Simulation summary

InGaZnO₄ in a low-density amorphous state at 4.75 g/cm³, Ga atom (bonded to 5 O; to 4 O without the defect; 3.33 Å from the defect) at interstitial H (charge -1; as a hydroxyl; nearest metals Zn at 2.5 Å, In at 2.9 Å, Ga at 3.3 Å, Ga at 3.4 Å and Zn at 3.6 Å) by LAK on r2SCAN geometries (remark: such values missed their lab check; a learned potential made the glass; it may ionize in a larger cell; metals trap two of the electrons, and in HSE06 such forms are almost never as stable as charge +1) => ⁷¹Ga quadrupolar coupling constant C_Q -17.0 MHz